DFT results

formula, space group, case, method, result
TiPt2S2Se4, No. 156, external pressure of 2 GPa, DFT-LDA, calculated band gap 0.0 eV
Mg4STe3, No. 8, -, r2SCAN meta-GGA, ε(0) 7